| Compound | Symmetry | System | Functional | Remark | Result |
|---|---|---|---|---|---|
| ordered Ga0.4Al0.6P0.4As0.6 | No. 44 | (100)-oriented surface, 4.0 Å film | PBE+D3(BJ) | - | electron affinity 3.67 eV |
| moncheite (platinum ditelluride) | - | neutral interstitial hydrogen atom, 27-atom cell, Te-rich | r²SCAN+D3(BJ) | - | defect formation energy 0.94 eV |
| Co3NiSi8 | Pmmm | - | r2SCAN meta-GGA | - | density of states within about 0.4 eV of the Fermi level 0.240 states/eV per atom |
| C | - | sheet | r2SCAN meta-GGA | - | work function 4.28 eV |
| PdNi | No. 166 | (10-10)-oriented surface, 4.7 Å film | DFT (PBE) | - | work function 4.89 eV |
| SnGe2Sb6S3Te9 | No. 8 | neutral interstitial tin, 42-atom cell | DFT-LDA | - | computed gap between filled and empty levels 0.000 eV |
| ordered W0.4Mo0.6 | No. 12 | (100)-oriented surface, 10.5 Å film | DFT (PBEsol) | - | work function 4.19 eV |
| ZrSSe | P3m1 | sheet, 5 layers | DFT-LDA | doubtful | ionization energy 5.99 eV |
| ordered ZnS0.4Se0.4Te0.2 | No. 44 | - | r2SCAN meta-GGA | doubtful | hole mass (harmonic mean over directions) 0.350 m_e |
| Ti2CN | R-3m | (10-10) surface, 3.5 Å film | DFT (PBEsol) | - | surface energy 3.01 J/m2 |
| lithium hydrogen sulfide (LiHS) | No. 40 | neutral interstitial lithium, 48-atom cell, from the pure elements | DFT (PBEsol) | - | defect formation energy 0.73 eV |
| SrCaBr4 | R-3m | - | DFT (PBE) | - | volume 32.6 Å³/atom |
| manganese(II) selenide (MnSe) | No. 164 | neutral selenium-site vacancy, 36-atom cell | revTPSS | - | net spin moment of the cell 0.000 μB; largest spin moment on one atom 4.083 μB |
| ordered Ge0.75Si0.25 | No. 156 | neutral silicon-site vacancy (site 1 of 3), 36-atom cell | r²SCAN+rVV10 | - | computed gap between filled and empty levels 0.000 eV |
| ordered GaTe0.5Se0.5 | No. 186 | neutral gallium-site vacancy (next to 1 Ga and 3 Se), 72-atom cell | r²SCAN+D3(BJ) | - | mean outward shift of the defect site's first shell of neighbours -0.397 Å; largest shift of a host atom 0.963 Å |
| BiSbIBr5 | - | sheet | DFT (PBE) | doubtful: the cell and its end members may not have kept one structure | energy of mixing from BiSbI6 and BiSbBr6 as such sheets 1.152 meV/atom |